DFT results

AlB4N3As2 (space group Cm) / rev-vdW-DF2 (remark: doubtful) / electron effective mass m*: 0.60 m_e
PtPdSe₄ (space group P2₁/c, No. 14), (010)-plane biaxial strain: -3% / DFT-PBEsol / unit-cell edge length a: 5.560 angstrom / cell parameter along the b axis: 5.916 angstrom / length of lattice vector c: 7.574 angstrom / ρ_calc: 8.232 g/cc / mean nearest-neighbour distance: 2.415 angstrom / distance from palladium to the closest atom in its first coordination shell: 2.428 angstrom
Mn₂AuZn (space group P4/mmm, No. 123) / DFT-PBEsol / ρ_calc: 10.71 g/cc / mean nearest-neighbour distance: 2.653 angstrom / unit-cell edge length a: 3.188 angstrom / length of lattice vector c: 5.675 angstrom / avg. NN distance at the Zn site (10 neighbors): 2.681 angstrom
chalcopyrite CuGaSe₂ (space group I-42d, No. 122), under uniaxial strain of +0.5% in the [110] direction / revPBE+D3(BJ) / E(ε) − E(0): 0.039 meV atom⁻¹ / σ_uniaxial (tensile > 0): 0.404 GPa
KLaHfTiO₆ (space group Pmm2, No. 25), (100)-plane biaxial strain: +1.2% / DFT-PBEsol / E(ε) − E(0): 3.141 meV atom⁻¹ / average in-plane stress (tensile positive): 3.437 GPa
InAl₂P₃ (space group P3m1, No. 156), (0001)-plane biaxial strain: -3.6% / DFT-PBEsol / electron effective mass m*: 0.33 m_e
BaSrTi₂O₆ (space group P4mm, No. 99) / DFT-PBEsol / electron effective mass m*: 0.56 m_e
ZrFeH₂ (space group Cmmm, No. 65) / DFT-PBE / net magnetic moment μ: 0.13 Bohr magnetons per atom